formula; symmetry; method; formation energy [eV per atom]
HfTa3Ga2; Fmm2; r²SCAN; -0.36
Sc₆Ni₅Sn; Cmmm, orthorhombic; r²SCAN; -0.45
Ti2CoRh; Fm-3m; r²SCAN; -0.59
Li₄La₃Ge₄; Immm, orthorhombic; r²SCAN; -0.76
Sc₅Sb₂; Cmcm, orthorhombic; r²SCAN; -0.75
Mg2InGa2; P4/mbm; r²SCAN; -0.09
Sc₃ZrSn₂C₂; P3m1, trigonal; r²SCAN; -0.82
Cu₂RhTeO₆; P1̄, triclinic; r²SCAN; -0.81
BaMg₂RhIn; P4/mmm, tetragonal; r²SCAN; -0.42
Ba₃GeO; Imma, orthorhombic; r²SCAN+rVV10; -1.56
Pd5Pt6Al; Cmmm; r²SCAN; -0.26
BaAu10Sn; Pmmm; r²SCAN; -0.21